compound; space group; case; theory; result
TiPd6Ge6; P6/mmm; -; HSE06; "density of states within about 0.4 eV of the Fermi energy 0.352 states/eV per atom; spin polarisation in the vicinity of the Fermi level 17.67 %; largest on-site spin moment 1.175 μ_B"
Ti₃Co₅Al₄; Pmm2; +4.5% biaxial strain in the (010) plane; PBEsol; "density of states within about 0.4 eV of the Fermi energy 0.746 states/eV per atom; spin polarisation in the vicinity of the Fermi level -2.84 %; largest on-site spin moment 0.206 μ_B; energy relative to the unstrained structure 35.13 meV/atom; average in-plane stress (tensile positive) 8.467 GPa"
CuAuLi₈; I4₁/a; -0.5% biaxial strain in the (001) plane; r2SCAN+SOC; density of states within about 0.4 eV of the Fermi energy 0.337 states/eV per atom
NbW3SSe7; P3m1; at 1.5 GPa; optB88-vdW; density of states within about 0.4 eV of the Fermi energy 0.228 states/eV per atom